DFT results

crystal, system, theory, remark, log10 of the reaction rate per free site (s⁻¹) from the gas at 1 Torr and 25 °C, log10 of the reaction rate per free site (s⁻¹) from the gas at 1 Torr and 250 °C, log10 of the reaction rate per free site (s⁻¹) from the gas at 1 Torr and 600 °C, "base-10 logarithm of the forward rate constant in s⁻¹ at 25 °C, with the adsorbed state as the initial state", "base-10 logarithm of the forward rate constant in s⁻¹ at 250 °C, with the adsorbed state as the initial state", "base-10 logarithm of the forward rate constant in s⁻¹ at 600 °C, with the adsorbed state as the initial state"
H-terminated Si(111) with one H per top-layer Si atom, "etch step (*Si)2Si(OH)2 + HF(g) → (*Si)SiF(OH)2 + *SiH (HF breaking the Si-Si back bond; once the site has reacted with 1 H2O), 1.15 nm^2 surface supercell", transition-state theory on HSE06-D3(BJ)//r2SCAN+rVV10, r2SCAN+rVV10 missed its lab check on barriers, -17.1, -8.8, -4.2, -14.6, -3.0, 3.2